First-principles data

tetragonal intermetallic RhCu₂Al₃ [No. 123], Ge_Al (next to 6 Al, 4 Cu and 4 Rh), 1-in-12 replacement by PBEsol => electronic DOS in a window of about ±0.4 eV centered on the Fermi energy 0.343 states/eV per atom
hexagonal intermetallic CaAg₆Ga₄ [No. 187] by LDA (VWN) => electronic DOS in a window of about ±0.4 eV centered on the Fermi energy 0.352 states/eV per atom
orthorhombic uranium chromium carbide UCrC₂ [No. 62] by PBEsol+SOC => electronic DOS in a window of about ±0.4 eV centered on the Fermi energy 1.059 states/eV per atom
tetragonal intermetallic TiMnCu₄In₂ [No. 123], Mo_Ti, 1-in-4 replacement by PBEsol => electronic DOS in a window of about ±0.4 eV centered on the Fermi energy 0.447 states/eV per atom, spin polarization near E_F 2.03 %, total magnetization of the cell 16.54 μB, maximum local spin moment 3.693 μB
ZrNbN2 [P63mc], neutral H interstitial, 32-atom cell by WC => electronic DOS in a window of about ±0.4 eV centered on the Fermi energy 0.347 states/eV per atom
tetragonal intermetallic Ni₁₅In₄Sn [No. 123] by HSE06 => electronic DOS in a window of about ±0.4 eV centered on the Fermi energy 0.288 states/eV per atom, spin polarization near E_F -6.87 %, maximum local spin moment 0.639 μB
Nb5W2 [I4/mmm] by MS0 => electronic DOS in a window of about ±0.4 eV centered on the Fermi energy 0.972 states/eV per atom
monoclinic intermetallic La₂PdZn [No. 11] by PBEsol => electronic DOS in a window of about ±0.4 eV centered on the Fermi energy 0.985 states/eV per atom
rhombohedral magnesium yttrium scandium selenide MgY₃Sc₃Se₈ [No. 166], Va_Sc⁰, 30-atom supercell by HISS => electronic DOS in a window of about ±0.4 eV centered on the Fermi energy 0.210 states/eV per atom
triclinic tantalum tin selenide Ta₂Sn₃Se₁₀ [No. 2] by vdW-DF-cx => electronic DOS in a window of about ±0.4 eV centered on the Fermi energy 0.271 states/eV per atom
titanium zirconium molybdenum selenide Ti₂ZrMoSe₈, Va_Se⁰ (next to 1 Mo and 2 Ti) in a sheet, 24-atom supercell by PBEsol => electronic DOS in a window of about ±0.4 eV centered on the Fermi energy 0.483 states/eV per atom, spin polarization near E_F 0.22 %, total magnetization of the cell 0.720 μB, maximum local spin moment 0.427 μB
hexagonal intermetallic Zr₃Ti₂Pt₃ [No. 193] by HSE06 => electronic DOS in a window of about ±0.4 eV centered on the Fermi energy 0.637 states/eV per atom
orthorhombic vanadium ruthenium silicide V₅Ru₆Si [No. 65], Va_V⁰ (next to 8 Ru and 6 V), 36-atom supercell by OFR2 => electronic DOS in a window of about ±0.4 eV centered on the Fermi energy 0.918 states/eV per atom
tetragonal copper gallium telluride CuGa₂Te₄ [No. 121], Hᵢ⁰, 35-atom supercell by PBEsol => electronic DOS in a window of about ±0.4 eV centered on the Fermi energy 0.363 states/eV per atom
hexagonal intermetallic Mg₃RhIn₃ [No. 194], Ga_In, 1-in-12 replacement by WC => electronic DOS in a window of about ±0.4 eV centered on the Fermi energy 0.376 states/eV per atom
tetragonal intermetallic MgTi₂Sn [No. 123], Pb_Mg, 1-in-8 replacement by vdW-DF2 => electronic DOS in a window of about ±0.4 eV centered on the Fermi energy 0.996 states/eV per atom